With RPBE, we obtain for substitutional Zn on the Al site at the Σ3 (111)[1-10] symmetric tilt grain boundary of CsCl-type RhAl (one solute atom per 0.61 nm²) (remark: not checked against measurements) an energy change on moving the solute from a substitutional site in bulk RhAl to the most stable segregation site of -0.12 eV.